First-principles data

r²SCAN+rVV10 predicts that triclinic MnSb₂F₁₂ [P-1] (remark: doubtful) has a hole eff. mass (directional harmonic avg.) of 6.077 m₀.
rev-vdW-DF2 predicts that a 2D sheet of r-BN [R3m] (layer number N = 1) has a hole eff. mass (directional harmonic avg.) of 0.648 m₀.
r²SCAN gives Cd2HgSTe2 [Imm2] a hole eff. mass (directional harmonic avg.) of 0.148 m₀.
r²SCAN+D3(BJ) predicts that rhombohedral In₂SeS [R3m] has a hole eff. mass (directional harmonic avg.) of 0.282 m₀.
PBEsol+U predicts that MgGeTi2O6 [R3] has a hole eff. mass (directional harmonic avg.) of 4.001 m₀.
PBE+D3(BJ) predicts that a 2D sheet of rhombohedral PbHgTe₂ [R3m] (layer number N = 1) has a hole eff. mass (directional harmonic avg.) of 0.103 m₀.
GGA-PBEsol predicts that monoclinic Ga₂Al₂SiO₈ [C2/m] (remark: doubtful) has a hole eff. mass (directional harmonic avg.) of 4.111 m₀.
revPBE+D3(BJ) gives rhombohedral InGaSeTe [R3m] a hole eff. mass (directional harmonic avg.) of 0.190 m₀.
r²SCAN predicts that rhombohedral ScAlO₃ [R3c] has a hole eff. mass (directional harmonic avg.) of 1.128 m₀.
PBE+D3(BJ) gives a 2D sheet of orthorhombic MoSeTe [Pmma] (layer number N = 1) a hole eff. mass (directional harmonic avg.) of 0.706 m₀.
rev-vdW-DF2 gives a 2D sheet of monoclinic PbSnS₂ [P2₁/m] (layer number N = 1) a hole eff. mass (directional harmonic avg.) of 0.247 m₀.
GGA-PBE gives a 2D sheet of 2H-MoTe₂ [P6₃/mmc] (layer number N = 1) a hole eff. mass (directional harmonic avg.) of 0.663 m₀.
PBE+D3(BJ) predicts that a 2D sheet of trigonal ZrMo₂O₈ [P-3m1] (layer number N = 1) (remark: doubtful) has a hole eff. mass (directional harmonic avg.) of 5.828 m₀.
GGA-PBE gives orthorhombic TiSi₃O₈ [Immm] a hole eff. mass (directional harmonic avg.) of 1.475 m₀.
PBEsol+D3(BJ) gives rhombohedral MgCd₃ZnTe₅ [R3m] a hole eff. mass (directional harmonic avg.) of 0.207 m₀.
r²SCAN predicts that rhombohedral VCrF₆ [R-3] (remark: doubtful) has a hole eff. mass (directional harmonic avg.) of 6.495 m₀.
rVV10 gives a sheet of Hf3S5Se [Cm] (2 layers) a hole eff. mass (directional harmonic avg.) of 0.233 m₀.
optB88-vdW predicts that a 2D sheet of rhombohedral InSe [R3m] (layer number N = 1) has a hole eff. mass (directional harmonic avg.) of 3.891 m₀.
GGA-PBE gives orthorhombic SnGeSi₈C₁₀ [C222] (remark: doubtful) a hole eff. mass (directional harmonic avg.) of 0.506 m₀.
GGA-PBEsol predicts that rhombohedral Hf₅ZrN₈ [R-3m] has a hole eff. mass (directional harmonic avg.) of 0.626 m₀ and a mixing enthalpy with respect to Fd-3m Hf₃N₄ and Fd-3m Zr₃N₄ of 5.177 meV atom⁻¹.
r²SCAN predicts that tetragonal Cd₄Mg₃ZnTe₈ [I-4m2] has a hole eff. mass (directional harmonic avg.) of 0.302 m₀.
r²SCAN+rVV10 predicts that a 2D sheet of 3R-MoSe₂ (layer count 4) has a hole eff. mass (directional harmonic avg.) of 0.956 m₀.
optB86b-vdW predicts that monoclinic Na₆Mn₂C₂AsPO₁₄ [Pm] has a hole eff. mass (directional harmonic avg.) of 3.262 m₀ and a highest spin magnetic moment among all atomic sites of 4.471 Bohr magnetons.
vdW-DF predicts that monoclinic In₂Al₂GaAs₅ [C2] (remark: doubtful: the gap is so narrow that the bands may be inverted) has a hole eff. mass (directional harmonic avg.) of 0.053 m₀.
PBE+D3(BJ) gives a 2D sheet of orthorhombic MgSn₅O₆ [Pmm2] (layer number N = 1) (remark: doubtful) a hole eff. mass (directional harmonic avg.) of 4.581 m₀.
r²SCAN gives trigonal MgZnCd₄O₆ [P3m1] a hole eff. mass (directional harmonic avg.) of 0.422 m₀.
GGA-PBE gives monoclinic PbCd₅Se₂S₃Te [Cm] (remark: doubtful) a hole eff. mass (directional harmonic avg.) of 0.727 m₀.
GGA-PBEsol gives rhombohedral InAl₃O₆ [R3] a hole eff. mass (directional harmonic avg.) of 2.117 m₀.
GGA-PBE gives tetragonal Cs₂Au₂I₅Cl [I4mm] a hole eff. mass (directional harmonic avg.) of 0.248 m₀ and a mixing enthalpy with respect to I4/mmm CsAuCl₃ and I4/mmm CsAuI₃ of 0.879 meV atom⁻¹.
GGA-PBE predicts that monoclinic Sc₂InAlO₆ [Cm] has a hole eff. mass (directional harmonic avg.) of 3.229 m₀.
r²SCAN+D3(BJ) gives a 2D sheet of rhombohedral Bi₂Se₃ (layer number N = 1) a hole eff. mass (directional harmonic avg.) of 0.682 m₀.
GGA-PBEsol predicts that InGa5P6 [Cm] has a hole eff. mass (directional harmonic avg.) of 0.197 m₀, a Hill shear modulus of 48.38 GPa and an isotropic Young's modulus in the Voigt–Reuss–Hill (VRH) scheme of 121.1 GPa.